Simulation summary

Q: What does r2SCAN meta-GGA give for a N–Ta defect pair (N_O–Ta_Hf) in hafnium zirconate [Pc, No. 7] (ordered alloy, ground-state structure in each charge state) (remark: the supercell may bias an open shell's anisotropy; not checked against measurements)?
A: The P_min (q = -1, EF at VBM), lowest principal value of the elastic dipole tensor Pij (P > 0 for expansion) is -2.2 eV, the median eigenvalue of Pij for q = -1 and EF = Ev (positive = lattice expansion) is 3.5 eV and the largest principal elastic dipole component, q = -1, Fermi level referenced to and set at the VBM (positive sign for lattice dilation) is 4.9 eV.